DFT results

[r2SCAN+rVV10] HfTaGe [I4/mmm, #139]: formation energy from the elements = -0.65 eV atom⁻¹
[r2SCAN] ZrNb3C4 [R-3m]: formation energy from the elements = -0.74 eV atom⁻¹
[r2SCAN] SnGeTe3 [P21/c]: formation energy from the elements = -0.12 eV atom⁻¹
[r2SCAN] MgP₂ [P2₁/c, #14]: formation energy from the elements = -0.48 eV atom⁻¹
[r2SCAN] arsenopyrite-type RuSbS: formation energy from the elements = -0.54 eV atom⁻¹
[r2SCAN] Y₃Ni₇Ge₄ [C2/m, #12]: formation energy from the elements = -0.60 eV atom⁻¹
[r2SCAN] NaScGe₂O₆ pyroxene: formation energy from the elements = -2.42 eV atom⁻¹
[r2SCAN] CdP₂ [Pna2₁, #33]: formation energy from the elements = -0.20 eV atom⁻¹
[r2SCAN] BaSi2O2N2 [Pbcn]: formation energy from the elements = -2.29 eV atom⁻¹
[r2SCAN+rVV10] GeO [P2₁2₁2₁, #19]: formation energy from the elements = -1.22 eV atom⁻¹; vs expt.: GeO (phase not stated): formation enthalpy = -261.9 kJ/mol (298.15 K, brown form)
[r2SCAN] ZrTiAs [I4/mmm, #139]: formation energy from the elements = -1.10 eV atom⁻¹
[r2SCAN+U+rVV10] columbite-type NiV₂O₆ [Pbcn, #60]: formation energy from the elements = -2.10 eV atom⁻¹
[r2SCAN+rVV10] CdGeN2 [Pna21]: formation energy from the elements = -0.17 eV atom⁻¹
[r2SCAN] Hf₂AuAl₃ [P6₃/mmc, #194], non-spin-polarized: formation energy from the elements = -0.59 eV atom⁻¹
[r2SCAN] Be₁₅Ge₁₆AsP₃₂ [P4̄, #81]: formation energy from the elements = -0.28 eV atom⁻¹
[r2SCAN+U] Sc₃VO₆ [Ia3̄, #206]: formation energy from the elements = -3.58 eV atom⁻¹